Computed values

Within DFT-PBEsol, BeSe3Te2Zn4 (Imm2) (-1.5% uniaxial strain along [010]) is found to have an energy relative to the unstrained cell of 1.357 meV/atom and a uniaxial stress, positive in tension of -1.250 GPa. FeRuSnZr (F-43m) (+1.6% uniaxial strain along [110]) was studied in rMS-RPBEl, where its energy relative to the unstrained cell equals 3.416 meV/atom and its uniaxial stress, positive in tension equals 4.456 GPa. Within DFT (LDA), Al2BAs3 (P3m1) (-0.5% uniaxial strain along [0001]) is found to have an energy relative to the unstrained cell of 0.290 meV/atom and a uniaxial stress, positive in tension of -0.905 GPa. Within MACE-MPA-0 (machine-learned potential), Hf2S (dihafnium sulfide) (P63/mmc) (+1.5% biaxial strain in the (0001) plane, other dimensions held) is found to have an energy relative to the unstrained cell of 9.773 meV/atom and a mean in-plane stress, positive in tension of 5.129 GPa. BiOS2Sb (P4/nmm) (-3% biaxial strain in the (001) plane) was studied in SevenNet-l3i5+D3(BJ) (machine-learned potential), where its energy relative to the unstrained cell equals 21.46 meV/atom and its mean in-plane stress, positive in tension equals -5.826 GPa. Within PET-OMat-S (machine-learned potential), AlGa2PSb2 (P3m1) (-2% biaxial strain in the (10-10) plane) is found to have an energy relative to the unstrained cell of 7.570 meV/atom and a mean in-plane stress, positive in tension of -2.273 GPa. Co2MnSn (Fm-3m) (-3% biaxial strain in the (001) plane) was studied in hybrid DFT (HSE06) (remark: doubtful), where its energy relative to the unstrained cell equals 14.80 meV/atom and its mean in-plane stress, positive in tension equals -4.408 GPa. Within DFT-PBEsol, Ca5Se4Te (I4/m) (-2% biaxial strain in the (001) plane) is found to have an energy relative to the unstrained cell of 8.891 meV/atom and a mean in-plane stress, positive in tension of -2.838 GPa.